Simulation summary

Calculations on the band of the scissor of CH2 bonded to two C (one mode per cell) at the reacting site before the step O-H* + O-Ru(EtCp)* → (O)2Ru* + EtCpH (earlier: Ru(EtCp)(dmpd) binds at O-H and loses dmpd as Hdmpd; dmpd = 2,4-dimethylpentadienyl) on amorphous SiO2 with 4.1 OH per nm² (1.5 nm² cell) with DFT (PBEsol) (remark: such values missed their lab check in r2SCAN+rVV10; one small patch, and a learned potential made the glass) yield a harmonic wavenumber of 1398 cm-1.